First-principles data

r2SCAN + harmonic transition-state theory predicts that a missing O atom near the interface of La-doped HfO2/SiO2 on an Si(001) substrate (1.0 Å into the amorphous HfO2 from interface 2, the first interface of SiO2 with HfO2, total charge +1, reaction: H in the O vacancy → the vacancy + H on a nearby anion) (remark: one path at one site in one model; only H's modes are counted; no tunnelling; not checked against measurements) has a kinetic isotope effect on the forward rate, hydrogen over deuterium (at 125 °C) of 2.2, a kinetic isotope effect on the forward rate, hydrogen over deuterium (at 400 °C) of 1.7, a kinetic isotope effect on the reverse rate, hydrogen over deuterium (at 125 °C) of 3.6 and a kinetic isotope effect on the reverse rate, hydrogen over deuterium (at 400 °C) of 2.3.
r2SCAN + harmonic transition-state theory gives an oxygen vacancy (V_O) in the vicinity of the β-Ga2O3(-201)/amorphous Al2O3 interface (6.0 Å into the β-Ga2O3 from interface 1, total charge +2, reaction: H in the O vacancy + H on a nearby anion → the vacancy + H2) (remark: one path at one site in one model; only H's modes are counted; no tunnelling; not checked against measurements) a kinetic isotope effect on the forward rate, hydrogen over deuterium (at 125 °C) of 3.1, a kinetic isotope effect on the forward rate, hydrogen over deuterium (at 400 °C) of 2.1, a kinetic isotope effect on the reverse rate, hydrogen over deuterium (at 125 °C) of 2.2 and a kinetic isotope effect on the reverse rate, hydrogen over deuterium (at 400 °C) of 2.0.
r2SCAN + harmonic transition-state theory predicts that trivalent Ge center back-bonded to two Ge atoms and one O atom near the Ge(001)/GeO2 interface (0.9 Å into the Ge from interface 1, total charge 0, reaction: among the atoms of Ge-Cl + H2O, a step that breaks Ge-Cl and O-H and forms Ge-O, Ge-Cl, Ge-O and O-H) (remark: one path at one site in one model; a more direct path may be much lower; may include a change elsewhere in the stack; more than one step, with one saddle converged; only H's modes are counted, with one too many at the saddle; no tunnelling; not checked against measurements) has a kinetic isotope effect on the forward rate, hydrogen over deuterium (at 125 °C) of 2.3, a kinetic isotope effect on the forward rate, hydrogen over deuterium (at 400 °C) of 1.6, a kinetic isotope effect on the reverse rate, hydrogen over deuterium (at 125 °C) of 1.4 and a kinetic isotope effect on the reverse rate, hydrogen over deuterium (at 400 °C) of 1.2.